First-principles data

We ran r²SCAN+rVV10 on the neutral point defect V_{Ge} (9-fold site) in orthorhombic Ge4Hf2Ni4Ti in Immm, no. 71 (33-atom cell, from the pure elements) and found that its ΔEf is 2.60 eV.
We ran r²SCAN+SOC on the neutral point defect Hf_{Nb} in orthorhombic HfN2Nb in Pbcm, no. 57 (32-atom cell) and found that its DOS within ~0.4 eV of EF is 0.299 states/eV per atom.